The (110) surface of MnRhTe in F-43m (6.4 Å film) was studied in HSEsol, where its average DOS within approximately ±0.2 eV of the Fermi level equals 0.297 states/eV per atom, its spin polarisation in the vicinity of the Fermi level equals 77.77 % and its maximum local spin moment equals 4.326 μB. Within MACE-MPA-0 (machine-learned potential), Zr2PtNi2 in P4/mbm is found to have a C44 of 57.76 GPa, a Poisson's ratio from the Hill-averaged bulk and shear moduli of 0.341, an isotropic aggregate VP of 4.706 km s⁻¹, an isotropic aggregate VS of 2.310 km s⁻¹ and a Debye temperature from elastic wave velocities of 305.4 K. orthorhombic Nb14PtSn in Cmmm, orthorhombic was studied in r2SCAN-L, where its average DOS within approximately ±0.4 eV of the Fermi level equals 1.046 states/eV per atom. The (10-10) surface of hexagonal AlNTi2 in P63/mmc, hexagonal (5.1 Å thick film) was studied in DFT (LDA), where its WF equals 4.17 eV. Within DFT (r2SCAN), the (110) surface of cubic InMgRhZr in F-43m, cubic (9.3 Å thick film) is found to have a ⟨dNN⟩ of 2.658 angstrom, an extent of the slab's atomic coordinates along the surface normal of 9.025 angstrom and a minimum interatomic distance of 2.542 angstrom. A neutral Cl-on-Br antisite in Cs2BrClF2 in I4mm (30-atom cell) was studied in r2SCAN+D3(BJ)-ATM, where its computed largest gap near EF equals 3.206 eV and its computed energy gap between occupied and unoccupied states equals 3.206 eV. Within DFT (r2SCAN), NpB2 in P6/mmm is found to have an average DOS within approximately ±0.4 eV of the Fermi level of 0.784 states/eV per atom and a maximum local spin moment of 2.936 μB. Within PBEsol+SOC, the (0001) surface of hexagonal americium(III) chloride in P63/m, hexagonal (8.2 Å thick film) (remark: doubtful) is found to have an average DOS within approximately ±0.2 eV of the Fermi level of 1.289 states/eV per atom. Within DFT-PBEsol, the (110) surface of epsilon-dititanium nitride (3.5 Å thick film) is found to have a computed energy band gap of 0.00 eV. The neutral point defect P_Ga (site 2 of 7) in rhombohedral AsGa7P6 in R3m, rhombohedral (relative to the pure elements, supercell of 42 atoms) was studied in DFT (LDA) (remark: doubtful: it includes the strain energy of another functional's geometry), where its formation energy E_f equals 2.67 eV. A neutral Sn vacancy (next to 1 As, 2 S and 3 Te) in Sn4AsTe2S in P2/m (32-atom cell) was studied in DFT (r2SCAN), where its average outward relaxation of the first-neighbor shell around the defect equals 0.059 angstrom and its max. displacement of host atoms equals 0.296 angstrom. monoclinic CoIrRh2Zr4 in Pm, monoclinic was studied in hybrid DFT (HSE06), where its average DOS within approximately ±0.4 eV of the Fermi level equals 0.450 states/eV per atom. Nb substituting for W in K2WO3S in P-1 (1 in 4) was studied in hybrid DFT (HSE06), where its computed largest gap near EF equals 2.584 eV, its computed energy gap between occupied and unoccupied states equals 1.910 eV, its net spin magnetic moment per cell equals 1 μB and its maximum local spin moment equals 0.465 μB. Within hybrid DFT (HSE06), tetragonal Ir5Sc4Y in P4/mmm, tetragonal (remark: doubtful: it includes the strain energy of another functional's geometry) is found to have an E_f of -1.15 eV per atom. Within r2SCAN+rVV10, Cl substituting for Br (next to 2 Mg and 1 Ni) in Mg2NiBr6 in C2/m (1 in 18) is found to have a substitution energy of -0.41 eV. The point defect Li_Zn in hexagonal HfPdZn4 in P6/mmm, hexagonal (1 out of 24) was studied in optPBE-vdW, where its average DOS within approximately ±0.4 eV of the Fermi level equals 0.364 states/eV per atom. The (11-20) surface of trigonal Al2Cu3Pd4 in P-3m1, trigonal (8.4 Å thick film) was studied in hybrid DFT (HSE06), where its computed energy band gap equals 0.00 eV. Within hybrid DFT (HSE06), the (11-20) surface of trigonal CuS2Y in P3m1, trigonal (7.7 Å thick film) is found to have a computed min. direct gap of 2.874 eV. trigonal Ca6OSn2 in P-3m1, trigonal was studied in hybrid DFT (HSE06), where its computed energy band gap equals 0.42 eV. cubic AlCo2Ge in Fm-3m, cubic was studied in DFT (r2SCAN), where its a-axis lattice constant equals 5.688 angstrom. Within mBEEF, orthorhombic Co2Fe2NbZr in Imm2, orthorhombic (remark: doubtful) is found to have a magnetic moment of 0.66 μ_B/atom. A neutral Li interstitial in Rb2AuCl in R-3m (28-atom cell, from the pure elements) was studied in hybrid DFT (HSE06) (remark: doubtful: it includes the strain energy of another functional's geometry), where its formation energy E_f equals 0.53 eV. Within DFT (r2SCAN), the (11-20) surface of rhombohedral O3ScV in R-3, rhombohedral (10.3 Å thick film) is found to have an electron affinity (EA) of 3.68 eV. tetragonal FeMn2V3 in P4/mmm, tetragonal was studied in DFT (r2SCAN) (remark: doubtful), where its a-axis lattice constant equals 2.980 angstrom, its lattice constant c equals 8.962 angstrom, its ρ equals 6.645 g/cc, its ⟨dNN⟩ equals 2.574 angstrom and its minimum interatomic distance equals 2.568 angstrom.